DFT results

HSE06 hybrid DFT run on Sr₃Ca₃SeTeS₄ [P1, No. 1], 1/1 SL finished: mean distance from Sr to its 6 nearest neighbours = 3.068 Å